Computed values

Q: What does TASK give for CaBiS2Br [No. 12]?
A: The calculated E_g (direct) is 3.067 eV.